DFT results

| Crystal | Case | Functional | Remark | Work of separation for cleavage within the Al, with its interfacial layer left attached [J m⁻²] |
|---|---|---|---|---|
| coincidence interface of Al(111) with N-terminated TiN(111) | matched at 13:12 surface cells, rotated by 16.1°, TiN strained by -1.7% and -1.7% | r2SCAN | not checked against measurements; an idealized interface; the clean interface may be only metastable | 2.13 |